Computed values

HSE06 predicts that BaMnS₃ (Pnma) has a calculated least direct gap of 1.05 eV. HSE06 gives RbK₃Ag₂As₂ (Pm) a calculated least direct gap of 1.89 eV and a calculated band gap with spin-orbit coupling of 1.78 eV.